Task: estimate the HSE06 at r²SCAN's lattice result for B on C's site next to interstitial F in 4H-SiC (P63mc) (4H polytype, charge +2, Cs symmetry).
Answer: boron–fluorine bond distance in the defect center 1.389 angstrom